| Compound | Symmetry | System | Method | Remark | net magnetization [μ_B/atom] |
|---|---|---|---|---|---|
| Ba2FeTaO6 | P4/mmm | -1% biaxial strain in the (001) plane | PBE | not the ground state | 0.4 |
| MgFeCr4O8 | Imm2 | - | r2SCAN | - | 0.3 |
| CrFeCo6Si8 | R3 | - | PBEsol | - | 0.1 |
| SrFeCO2 | P4/mmm | spins alternating (001) planes | HSE06 | - | 0.0 |
| SrCa4Fe2O8 | I4/mmm | - | r2SCAN | - | 0.0 |
| half-Heusler ErNiSb | F-43m | - | r2SCAN | - | 1.0 |
| CrNbS4 | - | two-dimensional crystal | HSEsol | - | 0.0 |
| Mn7Ni6Ga13 | R-3m | - | PBE | - | 0.7 |